Within transition-state theory on optB88-vdW//r²SCAN+rVV10 (no better than guessing on published processes), the initial uptake of HfCl4 after the inhibitor pyridine (100 Pa; a layer with a one-molecule gap in each cell wherever it stays) on bare Mo(110) versus amorphous SiO2 with 4.1 OH per nm² (precursor at 10 Pa) (remark: r2SCAN+rVV10 missed its lab check on sticking probabilities; first steps on ideal surfaces, not a film's selectivity; one patch of a glass that a learned potential made; the limits are for a further step that takes 1 s or no time; the slab has a lower form; this approach missed its lab check on selectivity; uptake on Mo(110) is rough) is found to have a lower limit of log_10[R_uptake(Mo(110))/R_uptake(SiO2)] at 150 °C of -7.0, a lower limit of log_10[R_uptake(Mo(110))/R_uptake(SiO2)] at 250 °C of -8.9, a lower limit of log_10[R_uptake(Mo(110))/R_uptake(SiO2)] at 350 °C of -10.2, an upper limit of log10 of the uptake rate on Mo(110) over that on SiO2 at 150 °C of 0.0, an upper limit of log10 of the uptake rate on Mo(110) over that on SiO2 at 250 °C of 0.0 and an upper limit of log10 of the uptake rate on Mo(110) over that on SiO2 at 350 °C of 0.0.